Computed values

Formula, Symmetry, Case, Method, Computed band-gap energy [eV]
HfVO4(100) slab, P-421m, 7.0 Å thick film, DFT (PBEsol), 0.0